Calculated properties

the reaction Rh(EtCp)(cod)* → Rh(cod)* + (EtCp)* on Rh(211) precovered with 7.9 NH per nm², 1.78 nm² cell, cod: 1,5-cyclooctadiene by rev-vdW-DF2 (remark: this method missed its lab check on clean surfaces' barriers; only an estimate, as no saddle converged) => E_TS − E_IS, with the adsorbed reactant as initial state 1.09 eV
otherwise H-covered Si(110), loss peak (mostly the Si-H stretch of SiH bonded to Ge and two Si) in the infrared difference spectrum (after less before, reacting groups only, field normal to the surface, 20 cm-1 line width) of the step B2H6(g) → BH3* + BH3(g) (at two bonded surface atoms (bare Ge and bare Ge)), 1.3 nm² cell by r2SCAN+rVV10 (remark: not checked against measurements; the product may have lower forms) => lost infrared intensity, normalised to one cell and quoted for a single line of matching height 10 km/mol
amorphous In-Ga mixed oxide with a molar In-to-Ga ratio of 2:1, O atom (neighbours In at 2.08 Å (which has 5 O), In at 2.13 Å (6 O), In at 2.27 Å (6 O), In at 2.47 Å (7 O)), defect-free, quenched sample 8, 1 eV broadening, energy scale calibrated to ZnO's measured peak by r2SCAN with half a core hole (remark: not checked against measurements; a learned potential made the glass) => O K-edge absorption cross section at the 1st of 5 peaks 1.20 Mb, oxygen K-edge photoabsorption cross section at peak 2 of 5 0.86 Mb, O K-edge XANES intensity at the top of peak 3 of 5 (as a cross section) 0.84 Mb, cross section at the 4th of 5 maxima in the O K-edge XANES 0.41 Mb, cross section at the 5th of 5 maxima in the O K-edge XANES 0.43 Mb
polar orthorhombic (Pca21) HfO2 with Ca on 6.25% of the cation sites and compensating vacancies on 3.12% of the O sites, (111) film at +2% biaxial strain, one quasi-random Hf30Ca2O62 cell, uniform polarization reversal through the tetragonal structure by DFT-PBEsol (remark: not checked against measurements; the tetragonal structure is distorted) => transition-state energy for polarization switching, relative to the initial polar state 35.6 meV per formula unit, E_reversed − E_initial (dopants fixed in place) 29.3 meV per formula unit, spontaneous polarisation along c, taken as half the switched charge 39.2 μC/cm²
β-Si3N4(0001) with 6.0 NH2 and 6.0 NH per nm², band of the twist of CH2 bonded to two C (mixed with the twist of CH2 bonded to C and Si; one mode per cell) at the reacting site after the step N-H* + Si(nPr)(OMe)3 → N-Si(nPr)(OMe)2* + MeOH, 1.5 nm² cell by DFT-PBEsol (remark: not checked against measurements; the product may have lower forms; rough, from few k-points) => total in-plane IR intensity per cell (both components added) 0.7 km/mol
amorphous In-Ga-Zn oxide (In:Ga:Zn = 2:3:1), H atom (neighbours Ga at 1.62 Å (which has 3 O), Ga at 1.98 Å (4 O); nearest O at 2.58 and 2.62 Å) at an O vacancy holding one H (charge 0; as H on metal; the missing O was bonded to 1 In and 2 Ga; nearest metals Ga at 1.8 Å, Ga at 2.0 Å, In at 2.5 Å, In at 2.6 Å and Ga at 3.5 Å) by DFT (r2SCAN) (remark: a learned potential made the glass; it may ionize in a larger cell; this form is never the stable one in HSE06) => local s spin magnetization inside the PAW sphere 0.004 electrons
wurtzite GaN with Be on 4.17% of the cation sites and Hf on 4.17% of the cation sites, stress-free, one quasi-random Ga44Be2Hf2N48 cell by DFT-PBEsol (remark: the same calculation in r2SCAN+rVV10 missed its lab check) => optical dielectric constant normal to the c-axis 5.91, ε_zz^∞ (z ∥ c) 6.11
2H-AlN, complex formed by a Be substitutional on Al and a Be substitutional on Al, charge -1, spin 1/2, about Cs symmetry, nucleus: N with 1 Be at 1.71 Å and 3 Al at 1.88 Å, 3.22 Å from the atom with the most spin by DD-PBE0 on HSE06 geometries => ¹⁴N isotropic hyperfine coupling constant 1.80 MHz, ¹⁴N anisotropic hyperfine constant b (A∥ = a + 2b) 1.09 MHz, C_Q(¹⁴N) -0.30 MHz, site spin magnetisation (Voronoi-cell integration) 0.018 electrons
aqueous [TiF(OH)4(H2O)]⁻,H⁺/[TiF(OH)3(H2O)2]⁻ couple (one e⁻) by PBE0-D3(BJ)/SMD//B3LYP-D4 with 12 explicit outer waters (remark: the method's mean absolute error on like measurements is 0.19 V) => standard redox potential (vs. SHE) -0.43 V
fluorinated α-Al2O3(0001), with 15.3 bridging F per nm², then modified (O replaced by 2 F: 0.7 per nm²), recoil ejection of AlF from the surface, kick along the outward normal to the group AlF as a whole with ligands that it shared with its neighbours, which has 2 Al-O, 3 Al-F and 1 F-Al bonds to the surface and whose Al lies 3.50 Å below the highest atom, 1.37 nm² cell at 0 K by DFT (r2SCAN) => average Al-O bond length to the surface before the kick 1.86 angstrom, average Al-F bond length to the surface before the kick 1.86 angstrom, fluorine–aluminum bond length to the surface before the kick 1.77 angstrom, Al–F distance inside the group before the recoil kick 1.81 angstrom, sum of Bader charges over the group's atoms prior to recoil 1.68 e, net atomic charge from Bader analysis of the Al atom about to be kicked 2.54 e
tetragonal InAlP2 (P-4m2, tetragonal), Rh substitutional on Al, in the growth that favours it most, with chemical potentials relative to the elements of -1.3 eV for Rh and -1.03 eV for Al by r2SCAN with HSE06 band edges (remark: the defect may not keep this charge in a larger cell; not checked against measurements) => formation energy E_f of the defect with charge +3 for a Fermi level at the top of the valence band 2.52 eV
Si3H8* → SiH3SiH2SiH2* + H*, Co/Si-terminated CoSi(100), 3.2 Me-amd nm⁻² precoverage, 1.56 nm² cell, Me-amd: N,N'-dimethylacetamidinate by rev-vdW-DF2 (remark: this method missed its lab check on clean surfaces' barriers; the layer has a lower arrangement that the search missed; the clean surface's cell may differ in width; the clean surface's value is doubtful) => transition-state energy relative to that on the clean surface, both referenced to the gas phase 2.89 eV
β-Ga2O3, K substitutional on Ga, on the Ga site with 6 O neighbours at a mean 2.00 Å, net spin 0 μB at charge 0 and 1 μB at charge -1 by DFT (r2SCAN) (remark: one charge is never the lowest (negative U); from an extrapolated curve; such values missed their lab check) => reorganization energy in charge state 0, from the optimized geometry of charge state -1 1.72 eV, dimensionless Huang–Rhys coupling constant S for the defect relaxing in charge state 0 from its charge -1 geometry 25, reorganization energy in charge state -1, from the optimized geometry of charge state 0 3.88 eV, dimensionless Huang–Rhys coupling constant S for the defect relaxing in charge state -1 from its charge 0 geometry 130
a P vacancy with added O near the interface of Al2O3 on In-terminated InP(001), 2.0 Å into the InP from interface 1, the upper cation-terminated (001) face of InP against Al2O3 by TASK (remark: one site in one model; includes a wider rearrangement of the stack; the same calculation in HSE06 missed its lab check) => Fermi level position above the InP VBM where the stable charge state changes between +1 and -1 0.97 eV
orthorhombic (Pca2_1) Hf0.5Zr0.5O2(001) ferroelectric capacitor with Ti-terminated TiN(111) electrodes at zero bias, 8 cation planes thick, ordered alloy, rock-salt TiN strained to fit the film, abrupt single-domain model, polarization counted from cubic fluorite, with 1/2 O removed and 1/2 F added for each outermost cation at its top interface, polarized away from the top interface, planes counted from the interface that the polarization points away from by r2SCAN+rVV10 (remark: not checked against measurements; the film became distorted at an interface) => average Bader charge of the cations in cation plane 7 2.54 e, average Bader charge of the cations in cation plane 8 1.96 e
Ru(cyclo[CH2CHCHCHCHCH]) on O-precovered Ru(10-15), O coverage 11.8 nm⁻², 1.35 nm² cell by optB88-vdW//rev-vdW-DF2 (remark: the same calculation in rev-vdW-DF2 missed its lab check on clean surfaces; the layer rearranges into a higher form than its reference, and a lower one may exist; an adsorbate's ring lies on the surface, and has nearly left its metal; the search may have missed a lower arrangement of the layer; it binds differently on the clean surface) => change in adsorption energy relative to the clean surface (positive = weaker binding) 1.43 eV
wurtzite ZnO (P63mc, hexagonal), Cu substitutional on Zn, charge +1, 2 unpaired electrons, no free-carrier scattering, 1e20 defects/cm³, averaged over directions by r2SCAN + T-matrix and Boltzmann transport (remark: this method missed its lab check on dopants that give free carriers; the defect's scattering is probably a little low; leaves out scattering by the defect's spin or reorientation; the change in the bonds probably reaches beyond the atoms calculated; sensitive to a small gap between the defect's levels) => κ_ph at T = 200 K 61.0 W/(m K), κ_ph at T = 400 K 28.6 W/(m K), κ_ph at T = 600 K 18.0 W/(m K)
Ge4Se3S (P-1), Er on Ge's site, an ordered alloy, on the 2i site with 1 S + 2 Se neighbours at a mean 2.53 Å by DD-RSH-CAM (remark: a further charge may be stable; this method missed its lab check) => most positive thermodynamically stable charge state 1 e, minimum stable charge state 0.00 e
gaseous YH(vinyl)2, name: hydridodivinylyttrium by binary-encounter-Bethe (BEB) theory on G0W0 levels//ωB97X-D3(BJ) (remark: not checked against measurements) => total electron-impact ionization cross section at the peak 16.3 Å², electron ionization (EI) cross-section peak energy 66 eV
isolated iridium adatom on the (111) surface of aluminum subjected to 1.5% tensile biaxial strain by r2SCAN+rVV10 => d_TS(ad–Al), shortest, lowest-barrier hop 2.31 angstrom, transition-state height above the clean surface's topmost atom, for the lowest-barrier hop 1.54 angstrom, Bader partial charge at the lowest-barrier hop's transition state -2.31 e, magnitude of the Hirshfeld atomic spin population N↑ − N↓ of the adatom at the easiest hop's saddle point 0.00 μB
InP(100)-(2×2), ending in P dimers with one H each, band of the bend of PH bonded to two In and P (the higher in wavenumber of 2 such; 4 modes per cell), 1.4 nm² cell by r2SCAN+rVV10 (remark: not checked against measurements) => infrared band strength per cell for out-of-plane polarisation 0.7 km/mol
amorphous Si2N2O surface bearing 1.7 NH2 groups, 3.4 OH groups and 3.4 NH groups per square nanometer, etch step (*NH)(*O)Si(OH)2 + H2O(g) → (*NH)Si(OH)3 + *OH (H2O breaking the Si-O back bond; once the site has reacted with 1 H2O), at the Si that starts bonded to O at 1.62, O at 1.63, O at 1.66 and N at 1.71 Å, whose 1.66 Å bond breaks, 1.18 nm² cell by rev-vdW-DF2//r2SCAN+rVV10 (remark: r2SCAN+rVV10 missed its lab check on barriers; its edge-sharing tetrahedra may be unusually reactive; one patch of a glass that a learned potential made; one site of one small amorphous model; the surface is metastable, as it has a lower form) => barrier height ΔE‡ above the adsorbed pre-reaction complex 2.00 eV, transition-state energy relative to the separated reactants 1.28 eV, reverse activation barrier 1.11 eV, effective activation energy E_a,eff (greatest rise from any state to any later state) 2.00 eV
aqueous reaction of HF2⁻ with [Ga(OH)3-OSi(OH)3]⁻ (a cluster representing a silicate of Ga) that breaks the Ga–O bond, 3 further explicit waters, etchant at 1 mol/L, a path on which the metal first binds the new group by r2SCAN-D4/SMD//B3LYP-D4 (remark: this method missed its lab check; continuum solvation is poor at so high a charge; includes the metal's uptake of water; the metal may hold too few waters; forms with a further bridge, which can be much lower, were left out) => G_rel of the 3rd TS (Ga-O bond-breaking step, T = 25 °C, zero at isolated reactants) 18.9 kJ mol⁻¹
interstitial hydrogen in amorphous indium tin zinc oxide (In:Sn:Zn = 4:1:1), charge -1, as a hydroxyl whose O is bonded to Zn at 2.04 Å, Sn at 2.19 Å, In at 2.28 Å, with the next O 1.83 Å from H by DFT (r2SCAN) (remark: a learned potential made the glass; this method's wavenumbers just missed their lab check) => ω(O-H), harmonic stretch 3140 cm^-1, O-H bond length 0.996 angstrom, Bader charge of H 0.60 e
thulium-doped HfO2 in the polar Pca2_1 phase, Tm on 6.25% of cation sites with compensating V_O on 1.56% of O sites, stress-free, one quasi-random Hf30Tm2O63 cell, uniform polarization reversal with the polar and spacer layers swapping roles by r2SCAN+rVV10 => mean anion shift relative to the cation sublattice 0.543 angstrom, effective charge per anion over the polarisation reversal path -1.94 e
HfZrO4 (Pc, monoclinic), complex formed by a Si substitutional on Hf and a W substitutional on Hf, polar orthorhombic phase, Hf and Zr in alternate (001) planes, charge -1, spin 3/2, about C1 symmetry, nucleus: Zr with 7 O at 2.05 to 2.28 Å, 3.42 Å from the atom with the most spin by DD-PBE0 on HSE06 geometries (remark: hardly checked against measurements for such a metal; the isotropic part is numerically unsure by about 3 MHz; the isotropic part lacks core polarization) => isotropic ⁹¹Zr HFCC -4.45 MHz
loss of H⁺ from [Co(C2H7O7P2)(H2O)4]²⁺ to form [Co(C2H6O7P2)(H2O)4]⁺ in aqueous solution, ligand, in any protonation state: 1-hydroxyethane-1,1-diphosphonate by PBE0-D3(BJ)/SMD//B3LYP-D4 with 12 explicit outer waters (remark: the same calculation in ωB97M-V/SMD missed its lab check; the method's mean absolute error on like measurements is 2.2 log units; a species may have a lower form) => acidity constant pK_a at 25 °C -1.4
amorphous InGaZnO_x (In/Ga/Zn molar ratio 3/2/1), O atom (of a hydroxyl; neighbours In at 2.23 Å (which has 6 O), In at 2.27 Å (6 O), In at 2.27 Å (6 O); H at 0.972 Å; 0.97 Å from the defect) at interstitial H (charge -1; as a hydroxyl; nearest metals In at 2.6 Å, In at 2.6 Å, Ga at 2.7 Å, In at 2.7 Å and Ga at 3.0 Å) by LAK on r2SCAN geometries (remark: such values missed their lab check; a learned potential made the glass; it may ionize in a larger cell; metals trap two of the electrons, and in HSE06 such forms are almost never as stable as charge +1) => oxygen-17 quadrupolar coupling C_Q -5.50 MHz, electric field gradient asymmetry parameter 0.25
amorphous InGaZnO_x (In/Ga/Zn molar ratio 5/1/3), Zn atom (bonded to 5 O; to 4 O without the defect; 2.39 Å from the defect) at interstitial H (charge -1; as a hydroxyl; nearest metals Zn at 2.3 Å, Zn at 2.4 Å, In at 2.5 Å, Zn at 2.7 Å and Ga at 2.8 Å) by LAK on r2SCAN geometries (remark: such values missed their lab check; a learned potential made the glass; the structure isn't a minimum in HSE06; it may ionize in a larger cell; metals trap two of the electrons, and in HSE06 such forms are almost never as stable as charge +1; includes a lasting rearrangement of the glass; the sign means little, as η is near 1) => zinc-67 quadrupolar coupling C_Q -14.9 MHz
amorphous In-Ga-Zn oxide (In:Ga:Zn = 1:3:2), H atom (of a hydroxyl; nearest O at 0.975 and 2.15 Å; its O has Ga at 1.87 Å (which has 4 O), In at 2.20 Å (5 O)) at interstitial H (charge +1; as a hydroxyl; nearest metals Ga at 2.4 Å, In at 2.6 Å, Ga at 2.7 Å, Zn at 2.9 Å and Ga at 3.2 Å) by LAK on r2SCAN geometries (remark: such values missed their lab check, which had only other elements; a learned potential made the glass) => electric quadrupole coupling constant C_Q of the ²H nucleus 0.264 MHz, electric field gradient asymmetry parameter 0.07
α-cristobalite SiO2(101) with 4.9 single silanols per nm², surface O atom (bonded to Si, and to Ru of the adsorbate; 0.4 Å below the adsorbate-free surface's top heavy atom) beside the adsorbed product of the step O-Ru(C5H5)* + HCOOH → O-Ru(O2CH)* + CpH (earlier: RuCp2 binds at O-H and loses Cp as CpH), coverage 0.61 per nm² by r2SCAN+rVV10 (remark: the product may have lower forms) => oxygen–silicon bond length 1.61 angstrom, oxygen–ruthenium bond distance to the adsorbate 1.95 angstrom
bare (100) face of TiN, S atom (bonded to 2 O, and to Ti of the surface) of intact adsorbed SO2, coverage 0.86 per nm² by r2SCAN ΔSCF on r2SCAN+rVV10 geometries (remark: not checked against measurements) => XPS chemical shift of S 2p3/2 vs. S bonded to 2 O in SO2(g) (adsorbate-free surface work function added) -7.44 eV, S 2p3/2 binding-energy shift excluding final-state relaxation, with the pre-adsorption surface work function added (reference: S bonded to 2 O in gas-phase SO2) -3.48 eV, final-state (FS) term of the S 2p3/2 CLS (ref. S bound to 2 O in SO2 gas, adsorbate-free surface WF added) -3.96 eV